First-principles data

| Formula | Symmetry | Case | Method | Remark | Result |
|---|---|---|---|---|---|
| a-SiO₂ functionalized with OH at 4.1 groups/nm² | - | P atom (in ClP; bonded to Cl, and to 2 O of the surface) of the adsorbed product of the step O-H* + O-PCl2* → (O)2PCl* + HCl (earlier: PCl3 binds at O-H and loses Cl as HCl), surface coverage 0.69 nm⁻² | r²SCAN ΔSCF on r²SCAN+rVV10 geometries | not checked against measurements; one small patch, and a learned potential made the glass; the surface is metastable, as it has a lower form; the product may have lower forms | P 2p3/2 core-level shift with respect to P bound to 3 Cl atoms in gaseous PCl₃ -0.56 eV; initial-state contribution to the P 2p3/2 core-level shift relative to P bonded to 3 Cl in gas-phase PCl₃ -0.03 eV; P 2p3/2 BE shift due to final-state effects, referenced to P with 3 bonded Cl neighbors in PCl₃ vapor -0.53 eV |
| bare (0001) β-Si₃N₄ | - | surface N atom (bonded to 3 Si, and to Ta of the adsorbate; level with the adsorbate-free surface's top heavy atom) beside intact adsorbed Ta(NtBu)(NEt2)3, surface coverage 0.67 nm⁻² | PBEsol ΔSCF on r²SCAN+rVV10 geometries | its lab check passed, but had no case like this; the surface is metastable, as it has a lower form | binding energy E_b of the nitrogen 1s level with respect to the vacuum level of the surface without adsorbates (calibrated to one measured line) 403.49 eV; N 1s relative binding energy (substrate line set to zero) 0.67 eV |
| V_O in amorphous In-Ga-O (In:Ga = 3:1 at. ratio) | - | model 2 (180 atoms/cell) | DD-PBE0 + transition-state theory with r²SCAN prefactors | a learned potential made the glass; not checked against measurements | Arrhenius pre-exponential of the diffusivity as log10(D_0 in cm²/s), q = +2, T = 100–400 °C -0.5 |
| conversion of surface-bound CH₃CH₂OH to surface-bound CH₃CH₂O and one H adatom on Rh(111) with acac preadsorbed at an areal density of 1.9 nm⁻² | - | 1.57 nm² cell, acac: acetylacetonate | harmonic transition-state theory on rev-vdW-DF2 | this method missed its lab check on clean surfaces' barriers; the barrier may be too high, as the path starts above the reactants' lowest state; any barrier to entering the layer is left out | log10 of the reactive uptake coefficient at 300 °C, excluding site blocking by the layer -3.4 |
| oxidation of the Si-Si bond in the silicon cluster model Si(SiH₃)₃-SiH₃ by aqueous H₂O₂/NH₃ | - | 3 extra waters included explicitly, relative to the preassociated etchant at 1 M, multistep oxidation path | ωB97M-V/C-PCM//B3LYP-D4 | this method missed its lab check | ΔG_RC relative to isolated reactants (T = 25 °C) 36.1 kJ/mol; Gibbs energy change on forming the intermediate (bond not yet broken) from the isolated reactants at 25 °C 59.2 kJ/mol; relative Gibbs energy of TS2 at 25 °C (forming Si–O, breaking Si–Si and O–O, separated reactants = 0) 81.6 kJ/mol; G(product complex) − G(separated reactants) at 25 °C -437.7 kJ/mol |
| amorphous mixed oxide of indium, gallium and zinc in the atomic proportions 2:1:3 | - | O atom (bonded to 1 In and 2 Zn; 2.97 Å from the defect) at interstitial H (charge +1; as a hydroxyl; nearest metals Zn at 2.4 Å, In at 2.7 Å, In at 2.7 Å, Zn at 2.9 Å and Zn at 3.0 Å) | r2SCAN meta-GGA | such values missed their lab check; a learned potential made the glass | electric quadrupole coupling constant C_Q of the O-17 nucleus 4.91 MHz; electric-field-gradient (EFG) asymmetry η 0.18 |
| monoclinic hafnium oxide | - | (Ta_Hf–Mg_Hf) defect complex, charge 0, spin 1/2, about C1 symmetry, nucleus: O with 2 Hf at 1.99 to 2.06 Å and 1 Mg at 2.01 Å, 2.77 Å from the atom with the most spin | HSE06 hybrid DFT | this charge is never the stable one | isotropic ¹⁷O hyperfine constant A_iso -5.24 MHz; ¹⁷O dipolar hyperfine coupling T (A∥ = a_iso + 2T) -4.18 MHz; ¹⁷O nuclear quadrupole coupling e²Qq/h 0.73 MHz; EFG asymmetry (V_xx − V_yy)/V_zz 0.19; ∫(ρ↑ − ρ↓) dV over the atom's Voronoi cell 0.022 electrons; s contribution to the site's PAW-sphere spin magnetisation 0.001 electrons |
| Sb atom occupying an Ti site in amorphous TiN | - | avg. over sites | RPBE on r²SCAN geometries | not checked against measurements; a learned potential made the glass; sites were chosen for an easy hop of the host's atom | activation barrier for a jump into an adjacent vacant Ti site 0.39 eV |
| zinc-blende SiGe | F-43m | B on Ge's site next to a vacancy of Si, an ordered alloy, charge 0, C3v symmetry | PBEsol at r²SCAN's lattice | may depend on the cell's size and k-points | mean B–Si distance (defect B to 3 Si neighbours) 2.023 Å |
| amorphous Ga-Zn mixed oxide with a molar Ga-to-Zn ratio of 1:2 | - | O atom (bonded to 2 Ga and 1 Zn; 3.42 Å from the defect) at an O vacancy (charge +2; the missing O was bonded to 3 Zn; nearest metals Zn at 1.8 Å, Zn at 1.9 Å, Ga at 3.0 Å, Ga at 3.1 Å and Ga at 3.2 Å) | r2SCAN meta-GGA | such values missed their lab check; a learned potential made the glass; includes a lasting rearrangement of the glass | electric quadrupole coupling constant C_Q of the O-17 nucleus 5.26 MHz; electric-field-gradient (EFG) asymmetry η 0.67 |
| a single Co adatom on Ir(111) under 3% of biaxial compression | - | - | DFT (PBEsol) | the same calculation in r2SCAN+rVV10 missed its lab check on metal adatoms | atomic adsorption energy with respect to the isolated atom (negative means binding) -4.413 eV |
| nickel monosilicide | No. 62 | Pt-O complex (substitutional Pt and off-center substitutional O on two Ni sites), MnP-type structure, 96-site supercell, pair separation 2.84 Å, ideal site separation 2.65 Å, 1 shared host neighbour(s), O coordinated by 3 Si | RPBE on rescaled r²SCAN geometries | not checked against measurements; may include binding to the vacancy beside O; the interaction reaches far, so further shells and periodic images may matter | pair binding energy (positive when binding is favorable) 0.087 eV |
| aqueous cleavage of the Si-Ge bond of SiH2-Ge on an edge of a ten-atom cage cut from silicon and capped with H, as on a (100) face, with Si elsewhere (a cluster model of SiGe) by F⁻ | - | 3 additional explicit water molecules, 1 M etchant, associative mechanism | PBE0-D3(BJ)/SMD//B3LYP-D4 | this method missed its lab check | ΔG_RC relative to isolated reactants (T = 25 °C) 30.8 kJ/mol; ΔG of TS1 for Si-F bond formation at 25 °C with respect to the separate reactants 56.9 kJ/mol; G(first intermediate, adduct) − G(separated reactants) at 25 °C 44.1 kJ/mol; second-intermediate free energy referenced to the free reactants (bond broken, entering group bonded to the centre, 25 °C) 51.3 kJ/mol; Gibbs free energy of TS3 (Si–O bond formation with H transfer) relative to the separated reactants at 25 °C 93.9 kJ/mol; G(product complex) − G(separated reactants) at 25 °C 20.4 kJ/mol |
| zinc-blende CdTe | F-43m | F on Te's site, charge -1 | r2SCAN meta-GGA | such values missed their lab check, which had only other elements | initial-state Te 3d core-level binding-energy shift relative to the perfect crystal, averaged over 4 atoms 5.1 Å from the defect center -0.42 eV |
| CdF₂(111) facet | - | reaction Cd* + 2 F* + TMEDA(g) → Cd vacancy + CdF2(TMEDA)(g) (TMEDA = tetramethylethylenediamine) at a top Cd atom (originally bonded to 7 F), 1.50 nm² slab cell | RPBE//r²SCAN+rVV10 | not checked against measurements | overall reaction energy per removed atom 1.51 eV |
| F at the Σ13 (510)[001] symmetric tilt grain boundary in bcc W | - | interstitial, 3.91 solute atoms per nm² | PBEsol with spin–orbit coupling + Landauer transport | the same calculation in r2SCAN missed its lab check on pure metals' clean boundaries; may not be converged | solute-induced increase in specific grain boundary resistance 1.05 fΩ m²; Sharvin-corrected specific resistance 2.00 fΩ m²; average electron reflection coefficient 61.9 %; ballistic Landauer conductance per unit area 0.3100 ×10¹⁵ S/m² |